DFT results

Q: What does PBEsol+DMFT give for Nb3Mo2CrC4N2 (C2/m) (remark: not the ground state)?
A: The maximum long-time d-shell magnetic moment in the paramagnetic phase is 0.781 μ_B, the largest equal-time local magnetic moment of any d shell is 2.044 μ_B and the quasiparticle mass enhancement 1/Z is 1.414.

Task: estimate the PBEsol+DMFT result for Rb4RhO5 (I4).
Answer: maximum long-time d-shell magnetic moment in the paramagnetic phase 1.727 μ_B and largest equal-time local magnetic moment of any d shell 2.185 μ_B

Q: What does PBEsol+DMFT give for Nb16FeCo15Si16 (I-43m)?
A: The maximum long-time d-shell magnetic moment in the paramagnetic phase is 0.495 μ_B and the largest equal-time local magnetic moment of any d shell is 1.700 μ_B.

Task: estimate the PBEsol+DMFT result for a slab cut parallel to the (111) plane of Mn8N (thickness ~8 Å, Fe replacing the outermost Mn atoms).
Answer: maximum long-time d-shell magnetic moment in the paramagnetic phase 2.062 μ_B, largest equal-time local magnetic moment of any d shell 2.549 μ_B and quasiparticle mass enhancement 1/Z 3.115

Task: estimate the PBEsol+DMFT result for a neutral iron-site vacancy (site 2 of 3) in ScFeAl (Amm2) (36 atoms per supercell).
Answer: maximum long-time d-shell magnetic moment in the paramagnetic phase 1.351 μ_B and largest equal-time local magnetic moment of any d shell 2.172 μ_B

Q: What does PBEsol+DMFT give for a 2D form of Nb7S12 (C2/m) (1-layer)?
A: The maximum long-time d-shell magnetic moment in the paramagnetic phase is 0.794 μ_B, the largest equal-time local magnetic moment of any d shell is 1.790 μ_B and the quasiparticle mass enhancement 1/Z is 1.525.

Q: What does PBEsol+DMFT give for TiAuAl2 (P4/mmm)?
A: The maximum long-time d-shell magnetic moment in the paramagnetic phase is 0.173 μ_B and the largest equal-time local magnetic moment of any d shell is 1.667 μ_B.

Task: estimate the PBEsol+DMFT result for a fluorine-on-oxygen substitution (next to 1 Sc and 2 V) in Sc2V3O8 (C2/m) (1/16 substitution).
Answer: maximum long-time d-shell magnetic moment in the paramagnetic phase 1.890 μ_B and largest equal-time local magnetic moment of any d shell 2.142 μ_B